Rh4AuPb3 (space group P4/mmm) | BEEF-vdW | density of states within about 0.2 eV of the Fermi level 0.463 states/eV per atom